compound & space group & method & remark & magnetic moment [μ_B/atom] \\
\hline
rhombohedral LaCuO3 & - & r2SCAN & - & 0.00 \\
S5 Sc7 Si1 & Cmcm, No. 63 & r2SCAN & - & 0.00 \\
CaScRuH6 & F-43m & r2SCAN & - & 0.07 \\
lead manganese oxide Pb7Mn4O15 & Pc, No. 7 & r2SCAN+U & the magnetic order is undecided & 0.46 \\
cadmium gallium tin phosphide CdGa3SnP5 & P1, No. 1 & r2SCAN+rVV10 & - & 0.00 \\
aluminum chloride & Fddd, No. 70 & r2SCAN & - & 0.00 \\
mercurous tungstate & C2/c, No. 15 & r2SCAN+U & - & 0.00 \\
mercuric sulfate & Cmcm, No. 63 & HSE06 & - & 0.00 \\
tantalum vanadium carbide TaV5C4 & C2/m, No. 12 & r2SCAN & - & 0.00 \\
N3 O1 Y4 & R-3m, No. 166 & r2SCAN & - & 0.00 \\
Ag1 Li3 Nb2 O12 Ta2 & Pn-3, No. 201 & HSE06 & - & 0.00 \\
Y3S4 & I-43d & r2SCAN & - & 0.00 \\
Ni4TaNb3Sb4O24 & P2 & r2SCAN+U & - & 0.00 \\
Ti2IrCuGe2 & I-42d & r2SCAN & - & 0.00 \\
PtAu4H & P-3m1 & r2SCAN+D4 & - & 0.00 \\
As2 Se1 Y3 & Immm, No. 71 & r2SCAN+rVV10 & - & 0.00 \\
Fe7Ga4Al20 intermetallic & Pm-3, No. 200 & r2SCAN & - & 0.00 \\
Ba4 Nb4 O24 Pb3 Ti4 & R-3m, No. 166 & r2SCAN & the magnetic order is undecided & 0.00 \\
calcium copper oxide Ca5CuO6 & C2/m, No. 12 & r2SCAN+U & - & 0.00 \\
C1 O2 S12 & C2/m, No. 12 & HSE06+D3 & - & 0.00 \\
BaAg9 intermetallic & Cmmm, No. 65 & r2SCAN+rVV10 & - & 0.00 \\
C4 Cl1 S1 Ta5 & P3m1, No. 156 & PBEsol & - & 0.00 \\
ruthenium vanadium oxide RuVO4 & P-42_1m, No. 113 & r2SCAN & - & 0.00 \\
beryllium platinum oxide BePtO3 & R-3c, No. 167 & HSE06 & - & 0.00 \\